Computed values

With HSE06, we obtain for a Zr-on-Mg substitution (Zr$_{\mathrm{Mg}}$) in magnesium aluminate spinel (Fd$\bar{3}$m, cubic) a zero phonon line (hole capture at charge +1) of 5.26 eV, a relaxation energy (hole capture at charge +1) of 1.23 eV, a mean phonon energy (hole capture at charge +1) of 91 meV, a lower bound on the Huang Rhys factor (hole capture at charge +1) of 13.4, a classical barrier to nonradiative capture (hole capture at charge +1) of 3.31 eV and an emission peak if radiative (hole capture at charge +1) of 4.03 eV.
Calculations on gaseous Fe(C4H6)(CO)2 (name: (butadiene)dicarbonyliron) with G0W0@ωB97X-D3(BJ)//ωB97X-D3(BJ) (remark: not checked against measurements; a ground state's spin is unsure) yield a binding energy of occupied level 19 (counted from the highest, with levels of like energy grouped) of 15.8 eV, a binding energy of occupied level 20 (counted from the highest, with levels of like energy grouped) of 15.9 eV, a binding energy of occupied level 21 (counted from the highest, with levels of like energy grouped) of 16.9 eV, a binding energy of occupied level 22 (counted from the highest, with levels of like energy grouped) of 17.8 eV, a binding energy of occupied level 23 (counted from the highest, with levels of like energy grouped) of 19.0 eV and a binding energy of occupied level 24 (counted from the highest, with levels of like energy grouped) of 20.5 eV.
Calculations on bilayer BN (0° twist, sliding from Ab Bc to Ab Ca) (under a normal load of 0.5 GPa, stacking sequence read from the bottom, uppercase = anion) with optB86b-vdW (remark: not checked against measurements; this method probably binds layers somewhat too strongly) yield a sliding barrier of 5.07 meV per unit cell and a sliding barrier per area of 0.928 meV/Å².
Calculations on an O atom (bonded to 3 In and 1 Ga; to 2 In and 1 Ga without the defect; 3.88 Å from the defect) at an O vacancy (charge +2; the missing O was bonded to 2 In, 1 Ga and 1 Zn; nearest metals In at 2.1 Å, Ga at 2.2 Å, In at 2.3 Å, Zn at 2.6 Å and In at 3.2 Å) in amorphous In-Ga-Zn oxide (In:Ga:Zn = 2:3:1) with r2SCAN (remark: such values missed their lab check; a learned potential made the glass; the sign means little, as η is near 1) yield a quadrupole coupling C_Q of ¹⁷O of -4.05 MHz and a field-gradient asymmetry η of 0.91.